calcium metavanadate (#15), (001) surface plane, 11.1 Å thick film; WC (remark: doubtful: it includes the strain energy of another functional's geometry); γ_surf: 0.60 J/m²
B2 RhAl (Pm-3m), Zn substituting for Rh, 1 in 32; DFT-r2SCAN (remark: doubtful); substitution energy: 2.71 eV
Fe2Te (#164), Ru_Fe defect (10-fold site), site fraction 1/16; HSE06+D3(BJ); substitution energy: 0.37 eV
In4GaBAs6 (#1), neutral Ga_In defect (site 1 of 4), 36-atom simulation cell, with respect to the elemental phases; r2SCAN+D4 (remark: doubtful: it includes the strain energy of another functional's geometry); E_f: -0.26 eV
palladium tetrafluoride (#43), (100) surface plane, 6.9 Å thick film; DFT (LDA); E_vac − EF: 9.00 eV
ordered In0.625Ga0.375P0.375As0.625 (#25), neutral V_In defect (next to 3 As and 1 P), 32-atom simulation cell, with respect to the elemental phases; DFT (LDA) (remark: doubtful: it includes the strain energy of another functional's geometry); E_f: 3.59 eV
Nb2VGa3F18 (#2); GW (G0W0@r2SCAN); theoretical VBM–CBM gap: 2.79 eV
Ti4PdCu (#10); DFT-PBEsol (remark: doubtful: it relaxed to a cell whose proportions differ from the given one's by over 8%); cell volume per atom: 15.3 Å³ per atom
Hf2TiN3 (P21/m), O substituting for N (next to 5 Hf and 1 Ti), 1 in 12; DFT-HSE06; average DOS within approximately ±0.4 eV of the Fermi level: 0.297 states/eV per atom
Sc3In2Al (P4/mmm), neutral Sc vacancy (next to 8 In and 4 Sc), 24-atom cell; DFT-PBEsol; average DOS within approximately ±0.4 eV of the Fermi level: 0.754 states/eV per atom
tin sesquiselenide (#164); HSE12s; theoretical VBM–CBM gap: 0.00 eV
Pt2Pd3 (#139), Li_Pd defect (next to 8 Pd and 4 Pt), site fraction 1/15; DFT-r2SCAN; lattice parameter along the a axis: 2.759 angstrom; lattice parameter c: 19.58 angstrom; doped-site bond distance d_avg, averaged over the 12 nearest neighbours: 2.728 angstrom; relative change in mean atomic volume: -0.756 %